According to r²SCAN+rVV10, PtNiCu3 [Imm2] has an average volume per atom of 12.0 Å³/atom.
At the GGA-PBEsol level, TaAu2 [Cmmm] shows an average volume per atom of 16.8 Å³/atom.
At the HSE06 hybrid DFT level, YFe2CoC [P4/mmm] (remark: doubtful) shows an average volume per atom of 13.9 Å³/atom.
At the GGA-PBEsol level, AlGaS2Te [Cm] shows an average volume per atom of 24.3 Å³/atom.